Compound & Space group & Case & Functional & Specific surface energy [J m-2] \\
\hline
(11$\bar{2}$0) HfZrC$_2$ surface & R$\bar{3}$m, no. 166 & 5.0 Å thin film & GGA-PBE & 3.49 \\
Ti2SiGe & C2/m & (010) surface, 5.4 Å film & GGA-PBEsol & 1.84 \\